[r2SCAN on HSE06 geometries] Ge-I, substitutional carbon paired with the hydrogen interstitial, at the measured lattice, charge 0, spin 1/2, about C3v symmetry, nucleus: Ge with 4 Ge at 2.43 to 2.45 Å, 3.78 Å from the atom with the most spin, mean of 3 alike: Voronoi spin population of the atom = 0.033 electrons
[r2SCAN] amorphous Ga2O3 (a-Ga2O3), 13 O atoms (those within 4 Å of the defect) at an O vacancy (charge +2; the missing O was bonded to 3 Ga; nearest metals Ga at 1.9 Å, Ga at 2.2 Å, Ga at 2.9 Å, Ga at 3.0 Å and Ga at 3.2 Å) (remark: not checked against measurements; a learned potential made the glass; includes a lasting rearrangement of the glass; without the cell's charged background, about 0.2 eV higher per unit of positive charge): average initial-state O 1s core-level binding energy shift relative to the same atoms in the defect-free structure = 0.24 eV